Calculated properties

crystal & case & functional & remark & minimum nonbonded H(ads)···N(surf) distance [Å] & largest change in Co-Co bond length on adsorption [Å] & largest change in Co–C bond distance upon adsorption [Å] \\
\hline
dicobalt hexacarbonyl tert-butylacetylene adsorbed on AlN(0001), with NH2 on three in four of the top Al atoms and NH3 on the rest & coverage 1.00 per nm², intact & r2SCAN+rVV10 & the slab has an unscreened polarization field & 2.06 & 0.016 & 0.012 \\